At the r²SCAN with spin–orbit coupling level, Cr3Mn3B4 (space group Amm2, no. 38) shows a spin magnetization μ₀M of 0.91 T. At the r²SCAN with spin–orbit coupling level, Ti2FeNi (space group P4/mmm, no. 123) shows a spin magnetization μ₀M of 0.11 T. At the r²SCAN with spin–orbit coupling level, RbEu2Br5 (space group I4/mcm, no. 140) shows a spin magnetization μ₀M of 0.65 T. At the r²SCAN with spin–orbit coupling level, Fe2Zn3 (space group I4/mmm) shows a spin magnetization μ₀M of 0.94 T. At the r²SCAN with spin–orbit coupling level, ZrCoNiIn (space group F-43m, no. 216) shows a spin magnetization μ₀M of 0.37 T. At the r²SCAN with spin–orbit coupling level, Mo2Fe21B6 (space group Fm-3m) shows a spin magnetization μ₀M of 1.79 T. According to r²SCAN with spin–orbit coupling, EuAl2Si2O8 (space group P-3, no. 147) has a spin magnetization μ₀M of 0.46 T. At the r²SCAN with spin–orbit coupling level, Ta6MnAl (space group Pm-3, no. 200) shows a spin magnetization μ₀M of 0.07 T.